{"compound": "gas-phase negative ion formation via e⁻ + SeOCl → SeCl + O⁻", "method": "r2SCAN-D4//ωB97X-D3(BJ)", "remark": "not checked against measurements", "reaction threshold energy from thermochemistry at 0 K [eV]": 2.72}
{"compound": "gas-phase dissociative electron attachment e⁻ + InMe2(NMe2) → InMe2⁻ + NMe2", "method": "B2GP-PLYP-D3(BJ)//ωB97X-D3(BJ)", "remark": "not checked against measurements", "reaction threshold energy from thermochemistry at 0 K [eV]": 1.49}